Hf2TlC (P6_3/mmc), In substituting for Tl, 1 in 8 by PET-MAD-S 1.6 (machine-learned potential) -> substitution energy -0.33 eV
LuCuSrSe3 (Cmcm) by PET-OMat-S (machine-learned potential) -> bulk modulus 50 GPa
RbMo3Se3 (P63/m), (10-10) surface, 8.0 Å film by LDA (remark: doubtful: it includes the strain energy of another functional's geometry) -> surface energy 0.21 J/m2
HfTiZr2O2 (Pm) by LDA (VWN) -> density of states within about 0.4 eV of the Fermi level 0.406 states/eV per atom
ScInZnSe3 (Cmcm), (110) surface, 11.2 Å film by optPBE-vdW -> electron affinity 3.75 eV
Ti4RhCo (P4/mmm), neutral antisite Rh on the Co sublattice, 24-atom cell, from the pure elements by optPBE-vdW -> defect formation energy -0.90 eV
Ba3SiO (I4/mcm) by r2SCAN -> energy of formation -1.41 eV/atom
Li2AgAsS4 (I-42m) by HSE06 -> hole mass (harmonic mean over directions) 1.239 m_e
HfPd2Cu (P4/mmm) by MS-B86bl -> density of states within about 0.4 eV of the Fermi level 0.305 states/eV per atom
In3Sb2 (P-3m1), (10-10) surface plane, 17.0 Å film by r2SCAN+SOC -> surface energy 0.35 J/m2
CaF2 (Fm-3m), (311) surface, 11.5 Å film by PBEsol -> calculated band gap 5.86 eV; vs experiment: bulk CaF2 (Fm-3m): band gap = 12.1 eV (bulk)
Ba2CuP2O8 (C2/m), (001) surface plane, 13.2 Å film by r2SCAN (remark: not the ground state) -> largest spin moment on one atom 0.695 μB